{"formula": "V2Pd", "sg": "No. 129", "xc": "r2SCAN-L", "density of states within about 0.2 eV of the Fermi level [states/eV per atom]": 0.908}
{"formula": "Ba3NiO4", "sg": "No. 139", "case": "at the lattice parameters of Ba3PtO4", "xc": "DFT-HSE06", "computed band gap [eV]": 3.48}
{"formula": "Y4AgZn", "sg": "No. 123", "xc": "DFT-PBEsol", "resistivity times mean free path, ρλ (in the basal plane) [10⁻¹⁶ Ω m²]": 12.49, "resistivity times mean free path, ρλ (along c) [10⁻¹⁶ Ω m²]": 51.75, "Poisson's ratio (Hill average)": 0.276, "longitudinal speed of sound in a polycrystal [km/s]": 4.040, "transverse speed of sound in a polycrystal [km/s]": 2.248, "elastic Debye temperature [K]": 253.1}
{"formula": "Sr2AgAs", "sg": "R-3m", "case": "on the lattice of Sr2AgP", "xc": "DFT-HSE06", "mean distance to the nearest neighbour [Å]": 3.147, "mean distance from the As site to its 6 nearest neighbours [Å]": 3.046}
{"formula": "KAlH2", "sg": "No. 63", "xc": "PET-OMat-S (machine-learned potential)", "volume [Å³ per atom]": 19.8}
{"formula": "Ru2Al3", "sg": "No. 139", "xc": "OFR2", "density of states within about 0.2 eV of the Fermi level [states/eV per atom]": 0.269}
{"formula": "Cr2CP2", "sg": "C2/m", "case": "on the lattice of V2CP2", "xc": "r2SCAN+D3(BJ)", "lowest optical phonon at the zone centre (negative if imaginary) [cm⁻¹]": 117.1}
{"formula": "Ag2Al2S3Te", "sg": "No. 5", "xc": "DFT-r2SCAN", "mean distance from Al to its 3 nearest neighbours [Å]": 2.269}
{"formula": "Sc2ZrIn", "sg": "No. 123", "case": "(001) in-plane biaxial strain of +1%", "xc": "r2SCAN+D3(BJ)-ATM", "density of states within about 0.2 eV of the Fermi level [states/eV per atom]": 0.856, "mean Fermi velocity [10⁵ m/s]": 3.354, "energy relative to the unstrained cell [meV/atom]": 0.838, "mean in-plane stress, positive in tension [GPa]": 0.655}
{"formula": "InScAl2Sb4", "sg": "I-4", "xc": "PET-OMat-S (machine-learned potential)", "lowest optical phonon at the zone centre (negative if imaginary) [cm⁻¹]": 47.61}
{"formula": "Si2GeSn", "sg": "No. 8", "xc": "DFT-r2SCAN", "lattice constant a [Å]": 14.73, "lattice constant b [Å]": 4.077, "lattice constant c [Å]": 6.705, "density [g/cm³]": 4.107, "mean distance to the nearest neighbour [Å]": 2.445, "β of the conventional cell [°]": 96.33}
{"formula": "BaCaS2", "sg": "No. 166", "case": "(0001) in-plane biaxial strain of +1.6%", "xc": "DFT-HSE06", "strain normal to the (0001) plane [%]": -1.228}
{"formula": "Ga3BN2P2", "sg": "No. 156", "xc": "vdW-DF-cx", "volume [Å³ per atom]": 13.9}
{"formula": "NiAu", "sg": "R-3m", "xc": "DFT-r2SCAN", "net moment [μB per atom]": 0.40}
{"formula": "ScIrZn2", "sg": "No. 139", "xc": "DFT-r2SCAN", "computed band gap [eV]": 0.00}
{"formula": "VCoSi", "sg": "F-43m", "xc": "DFT-r2SCAN", "remark": "without LO-TO splitting", "top optical phonon [cm⁻¹]": 373}